formula  space group  system  expt.  method  remark  result
WTi2V2C5  R3m  +2.4% biaxial strain in the (0001) plane  -  PW91  -  DOS within ~0.2 eV of EF 0.380 states/eV per atom
ZrSiTe  P4/nmm  on the lattice of ZrSiSe  -  PET-MAD-S 1.6 (machine-learned potential)  -  incompressibility 148 GPa
orthorhombic ZrMo3Fe3Si6  Cmm2, No. 35  under 10 GPa  -  GGA-PBE  not the ground state  DOS within ~0.4 eV of EF 0.656 states/eV per atom; spin polarisation near the Fermi level -9.24 %; largest single-site spin moment (m_max) 1.838 Bohr magnetons
monoclinic NaCuH2O2  C2, No. 5  -  -  PBE+D4  -  hole effective mass mh* harmonically averaged over directions 2.748 m0
monoclinic Ni8GeSi7  Cm, No. 8  +0.8% isotropic strain within the (001) plane  -  r²SCAN  -  maximum first-shell bond length around germanium 2.703 angstrom; relative change in the (001) interplanar spacing -0.782 %
orthorhombic SrCaRu2O6  Imm2, No. 44  under uniaxial strain of -1% in the [100] direction  -  GGA-PBEsol  -  unit-cell parameter a 5.405 angstrom; lattice parameter b 7.707 angstrom; lattice parameter c 5.558 angstrom; calculated density 6.108 g/cm^3; mean NN distance 2.051 angstrom; smallest first-neighbour distance of oxygen 1.969 angstrom
trigonal Mg2STe  P3m1, No. 156  +1% isotropic strain within the (11-20) plane  -  MACE-MPA-0+D3(BJ) (machine-learned potential)  -  volume 28 Å^3/atom
tetragonal Sr2TiSnO6  P4/mmm, No. 123  -  -  HSE  -  theoretical band gap Eg 3.3 eV
Sb4SSe3I4  Pm  -  -  PBE+D3(BJ)  -  average electron effective mass 0.32 m0
tetragonal RuAl2  I4/mmm, No. 139  under 5 GPa  -  GGA-PBE  without LO-TO splitting  top zone-centre optical mode 452 cm^-1
wurtzite aluminium nitride  -  -  band gap = 5.9 eV (hexagonal, 293 K)  GGA-PBEsol  -  theoretical band gap Eg 4.1 eV
rhombohedral Ni4GeSi3  R3, No. 146  -2.4% isotropic strain within the (0001) plane  -  GGA-PBEsol  -  DOS within ~0.2 eV of EF 0.387 states/eV per atom; E_strained − E_unstrained 11.83 meV per atom; ⟨σ∥⟩ (tension positive) -6.766 GPa
Ga2SeS  -  atomically thin sheet, biaxial in-plane strain ε = +1%  -  LDA  doubtful  ionisation energy 6.3 eV
cubic Li3Cd  Fm-3m, No. 225  -  -  PET-OMAD-S (machine-learned potential)  -  volume 18 Å^3/atom
tetragonal Hf4CP4  I4/mmm, No. 139  -3.6% biaxial strain parallel to (001), zero out-of-plane strain  -  PET-OMat-S (machine-learned potential)  -  E_strained − E_unstrained 50.14 meV per atom; ⟨σ∥⟩ (tension positive) -10.20 GPa
orthorhombic IrNiSi2  Pmn2_1, No. 31  -  -  WC  doubtful: it includes the strain energy of another functional's geometry  ΔEf -0.7 eV per atom
monoclinic Ge8SSe7  Pm, No. 6  +1.5% isotropic strain within the (001) plane  -  LAK  -  average electron effective mass 0.26 m0
orthorhombic K4Cl3Br  Pmmm, No. 47  -  -  GGA-PBE  -  average electron effective mass 0.37 m0
hexagonal HfSiC2  P6_3mc, No. 186  -  -  GGA-PBEsol  -  unit-cell parameter a 3.345 angstrom; lattice parameter c 10.72 angstrom; calculated density 7.375 g/cm^3; mean NN distance 1.945 angstrom
trigonal Au7Ag3Sn2Bi3  P3m1, No. 156  -  -  GGA-PBE  -  volume 24 Å^3/atom
monoclinic PdTeSe  C2/m, No. 12  under uniaxial strain of -1.5% in the [010] direction  -  GGA-PBE  -  unit-cell parameter a 12.09 angstrom; lattice parameter b 3.894 angstrom; lattice parameter c 6.902 angstrom; calculated density 7.640 g/cm^3; mean NN distance 2.609 angstrom; smallest first-neighbour distance of palladium 2.568 angstrom
cubic CsKMnF6  F-43m, No. 216  -  -  GGA-PBEsol  -  volume 18 Å^3/atom
CsInO2  P63/mmc  at 8 GPa  -  r²SCAN  -  theoretical band gap Eg 3.1 eV
λ-lanthanum orthoborate  -  -  -  GGA-PBEsol  -  maximum first-shell bond length around boron 1.378 angstrom